compound, case, method, remark, "activation barrier for capture of an electron at charge -1, Marcus model [eV]", Marcus barrier height for hole trapping at the defect with charge -2 [eV]
β-trisilicon tetranitride, "Si-site Al adjacent to Si-site C, overall spin moment 0 μB when the defect charge is -1, 1 μB when it is -2", HISS, "the pair isn't bound at some charges; from an extrapolated curve; such barriers missed their lab check, and real ones can be far lower", 0.01, 1.09